First-principles data

a single Re adatom on bare GaN(10-10), unreacted with the surface | r2SCAN+rVV10 (remark: this method missed its lab check; rests on an intact structure that is metastable against reacting with the surface) | atomic binding energy to the surface, referenced to the atom in vacuum (positive if bound) 3.26 eV